[HSEsol] trigonal Sn6Au3Ni2Pd in P-3m1, (10-10) slab, 3.6 Å thick film: average DOS within approximately ±0.2 eV of the Fermi level = 0.457 states/eV per atom
[TM] NbMoCr2C2 in P4mm: average DOS within approximately ±0.2 eV of the Fermi level = 0.686 states/eV per atom
[DFT-PBEsol] tetragonal Ni3Ge in I4/mmm, (100) slab, 9.0 Å thick film: average DOS within approximately ±0.2 eV of the Fermi level = 0.956 states/eV per atom
[DFT-r2SCAN] orthorhombic InCo2Y in Pmma: average DOS within approximately ±0.2 eV of the Fermi level = 0.658 states/eV per atom, spin polarization near EF = -30.36 %, largest on-site spin moment = 1.896 Bohr magnetons